First-principles data

crystal & case & method & remark & BE(N 1s) relative to E$_{vac}$ of the surface prior to adsorption (single-line experimental calibration) [eV] & XPS chemical shift of N 1s from the substrate component [eV] \\
\hline
(0001) face of beta-Si$_3$N$_4$ bearing 6.0 NH$_2$ and 6.0 NH species per square nanometre & N atom (in C7H13N2Zr; bonded to 2 C and Zr; accepting an H bond from N) of the adsorbed product of the step N-Zr(C5H5)(NMe2)2* + NH3 → N-Zr(C5H5)(NH2)(NMe2)* + HNMe2 (earlier: ZrCp(NMe2)3 binds at N-H and loses NMe2 as HNMe2), adsorption density 0.67 nm⁻² & HSE06 ΔSCF on r2SCAN+rVV10 geometries & its lab check passed, but had no case like this; the product may have lower forms & 401.77 & 1.33 \\